* ZnTiN2 (zinc titanium nitride) (P3m1): r2SCAN refractive index for light polarized perpendicular to the c axis 3.432, refractive index nc (E ∥ c) 2.940